Within r2SCAN, monoclinic CoRh2Te4 (cobalt rhodium telluride) (C2/m, no. 12) is found to have a magnetic moment per atom of 0.00 Bohr magnetons per atom.

orthorhombic Tl3WBr8 (thallium tungsten bromide) (Cmc21, no. 36) was studied in r2SCAN+U+rVV10, where its magnetic moment per atom equals 0.08 Bohr magnetons per atom.

Within r2SCAN, monoclinic Na3Cr2PaSe6 (sodium chromium protactinium selenide) (C2/m, no. 12) is found to have a magnetic moment per atom of 0.67 Bohr magnetons per atom.

Within r2SCAN, monoclinic Ta2VSe4 (tantalum vanadium selenide) (C2/m, no. 12) is found to have a magnetic moment per atom of 0.00 Bohr magnetons per atom.

orthorhombic Y3Mg2C (yttrium magnesium carbide) (Cmmm, no. 65) was studied in r2SCAN, where its magnetic moment per atom equals 0.26 Bohr magnetons per atom.

tetragonal Co2PdGe2 (cobalt palladium germanide) (P4/mbm, no. 127) was studied in r2SCAN, where its magnetic moment per atom equals 0.00 Bohr magnetons per atom.

KTlUI6 (P-31c) was studied in r2SCAN+U, where its magnetic moment per atom equals 0.22 Bohr magnetons per atom.

monoclinic MnCu6Ge2 (manganese copper germanide) (C2/m, no. 12) was studied in r2SCAN, where its magnetic moment per atom equals 0.00 Bohr magnetons per atom.

Within r2SCAN, CoIr5Al4 (P4/mmm) is found to have a magnetic moment per atom of 0.00 Bohr magnetons per atom.

Within r2SCAN, orthorhombic Pu2ZnSi3 (plutonium zinc silicide) (Fmmm, no. 69) is found to have a magnetic moment per atom of 0.00 Bohr magnetons per atom.

tetragonal intermetallic Ti8Bi9 (P4/nmm, no. 129) was studied in r2SCAN, where its magnetic moment per atom equals 0.00 Bohr magnetons per atom.

Ti2IrIn (P4/mmm) was studied in r2SCAN, where its magnetic moment per atom equals 0.00 Bohr magnetons per atom.

Within r2SCAN, rhombohedral Rb2MgPu3O12 (rubidium magnesium plutonium oxide) (R-3m, no. 166) is found to have a magnetic moment per atom of 0.00 Bohr magnetons per atom.

tetragonal Eu2PdH6 (europium palladium hydride) (I4/mmm, no. 139) was studied in r2SCAN, where its magnetic moment per atom equals 1.53 Bohr magnetons per atom.

orthorhombic CsNpNbO6 (cesium neptunium niobium oxide) (Imma, no. 74) was studied in r2SCAN, where its magnetic moment per atom equals 0.00 Bohr magnetons per atom.

Y2FeGa6 (Fm-3m) was studied in r2SCAN, where its magnetic moment per atom equals 0.25 Bohr magnetons per atom.

monoclinic CuZn3W4O16 (copper zinc tungsten oxide) (P2, no. 3) was studied in r2SCAN, where its magnetic moment per atom equals 0.04 Bohr magnetons per atom.

Within r2SCAN+rVV10, monoclinic NiVTe4 (nickel vanadium telluride) (C2/m, no. 12) is found to have a magnetic moment per atom of 0.00 Bohr magnetons per atom.

K2Zn3RhF12 (C2/m) was studied in r2SCAN, where its magnetic moment per atom equals 0.05 Bohr magnetons per atom.

Within r2SCAN, orthorhombic Ti2MnIr2AuGa2 (Pmm2, no. 25) is found to have a magnetic moment per atom of 0.00 Bohr magnetons per atom.

NiSnF6 (C2/m) was studied in r2SCAN+U, where its magnetic moment per atom equals 0.00 Bohr magnetons per atom.

monoclinic Ca2Tc3O8 (calcium technetium oxide) (C2/m, no. 12) was studied in r2SCAN, where its magnetic moment per atom equals 0.00 Bohr magnetons per atom.

Within r2SCAN, tetragonal intermetallic CoIr8 (I4/mmm, no. 139) is found to have a magnetic moment per atom of 0.00 Bohr magnetons per atom.

tetragonal Sr2NiRh4As3 (strontium nickel rhodium arsenide) (P-4m2, no. 115) was studied in r2SCAN, where its magnetic moment per atom equals 0.10 Bohr magnetons per atom.